First-principles data

At the r2SCAN meta-GGA level, PbThO₃ (space group P2₁/m) shows a density of 9.13 g/cm³, an energy above competing phases of 74 meV/atom and a cohesive energy of 6.40 eV/atom.
According to DFT (PBE), Ba₂Mg₂Sb₂Se (space group R-3m) has a net moment of 0.00 μB/atom.
According to r2SCAN meta-GGA, LiGe₂N₃ (space group Imm2) has a net moment of 0.00 μB/atom.
According to r2SCAN meta-GGA, CsSrOsO₄ (space group P4/nmm) has a volume of 15.8 Å³/atom.